Calculated properties

Formula & Space group & Functional & Remark & Magnetic moment [μB/atom] \\
\hline
Cr8Mn & I4/mmm & DFT (r2SCAN) & - & 0.00 \\
LaPt$_{5}$ & P6/mmm & DFT (r2SCAN) & - & 0.00 \\
BaGd2NiO5 & Immm & DFT (r2SCAN) & - & 0.00 \\
BaNiCu$_{4}$ & P$\bar{6}$m2 & DFT (r2SCAN) & - & 0.00 \\
vanadium diboride & I4$_{1}$/amd & DFT (r2SCAN) & - & 0.00 \\
CdZn3O4 & Cmcm & DFT (r2SCAN) & - & 0.00 \\
CuPSe$_{2}$ & Pbcn & r2SCAN+rVV10 & - & 0.00 \\
Sc$_{7}$Ga(AsO$_{4}$)$_{8}$ & I$\bar{4}$2m & DFT (r2SCAN) & - & 0.00 \\
PbBiSc$_{5}$Ti$_{11}$O$_{32}$ & Cm & DFT (r2SCAN) & - & 0.00 \\
TcZn3In8Sn4P16 & P-4m2 & DFT (r2SCAN) & - & 0.00 \\
TlPrS2 & R-3m & r2SCAN+rVV10 & 4f moments left out & 0.00 \\
ThTiSi & I4/mmm & DFT (r2SCAN) & - & 0.00 \\
Lu2Te3 & Fddd & r2SCAN+D4 & - & 0.00 \\
Ta2TcB2 (tantalum technetium boride) & Cmmm, no. 65 & DFT (r2SCAN) & - & 0.00 \\
anti-CdCl2-type cesium oxide & - & r2SCAN+rVV10 & - & 0.00 \\
SrMnHf2S6 & C2/m & DFT (r2SCAN) & - & 0.00 \\
La$_{2}$Ga$_{4}$O$_{9}$ & Pnma & r2SCANh & - & 0.00 \\
Ca$_{2}$WO$_{5}$ & P2$_{1}$/c & hybrid DFT (HSE06) & - & 0.00 \\
Ti2Cd2B3 & Cmcm & r2SCAN+rVV10 & - & 0.00 \\
CsHfAsS & P21/m & DFT (r2SCAN) & - & 0.00 \\
TaPd$_{6}$Al & P6$_{3}$/mmc & DFT (r2SCAN) & - & 0.00 \\
Ca2As & I4/mmm & r2SCAN+rVV10 & - & 0.00 \\
BiCdO2I & P4mm & r2SCAN+D4 & - & 0.00 \\
Ba2P & R-3m & DFT (r2SCAN) & the magnetic order is undecided & 0.29 \\